Computed values

AcIn5 (P4/mmm) by r2SCAN → density 7.79 g/cm³, formation energy with respect to competing phases 79 meV atom⁻¹, cohesive energy of the solid 2.90 eV atom⁻¹, density of states at the Fermi level 0.35 per eV per atom
Ti2IrGa3 (P6_3/mmc) by r2SCAN → density 8.91 g/cm³, formation energy with respect to competing phases 19 meV atom⁻¹, cohesive energy of the solid 4.82 eV atom⁻¹, density of states at the Fermi level 0.45 per eV per atom
Lu2S3 (lutetium sulfide) (R-3c) by r2SCAN → density 6.26 g/cm³, formation energy with respect to competing phases 16 meV atom⁻¹, cohesive energy of the solid 5.81 eV atom⁻¹ [measured: density = 6.26 g/cm³ (rhombohedral, 298 K)]
CeTiGe3 (P6_3/mmc) by r2SCAN → density 6.76 g/cm³, formation energy with respect to competing phases -57 meV atom⁻¹, cohesive energy of the solid 4.80 eV atom⁻¹, density of states at the Fermi level 0.32 per eV per atom